Calculations on an ordered alloy with Sc on 1 of 8 In sites in InP (F-43m) (neutral In7ScP8 cell of symmetry F-43m, in tension along [111], other stresses relaxed) with r2SCAN (remark: not checked against measurements; earlier instabilities weren't tested) yield an ideal tensile strength (first peak of the true stress) of 12.2 GPa, an engineering tensile strain at the peak stress of 16.8 % and a change in the ideal tensile strength from the pure host's of -3.4 %.
With r2SCAN, we obtain for Cu (Fm-3m) (in tension along [110], other stresses relaxed) (remark: this method missed its lab check) an ideal tensile strength (first peak of the true stress) of 5.41 GPa and a ratio of the ideal strength to the Young's modulus of 0.034.
With RPBE, we obtain for AlNi (Pm-3m) (relaxed [111] tensile loading at a fixed hydrostatic pressure of −2 GPa, stress and strain measured from equilibrium at that pressure) (remark: not checked against measurements; in r2SCAN an instability sets in before the peak) an ideal tensile strength (first peak of the true stress) of 18.7 GPa and an engineering tensile strain at the peak stress of 25 %.
Calculations on BaO3Ti (P4mm) (tetragonal perovskite structure, in tension along [001], other stresses relaxed) with r2SCAN (remark: this method missed its lab check; in r2SCAN the structure is unstable, or nearly so, even before it's strained; another distortion may set in much earlier; the structure may change to another form before the highest stress; the functionals may not fail in the same way; earlier instabilities weren't tested) yield an ideal tensile strength (first peak of the true stress) of 19.2 GPa.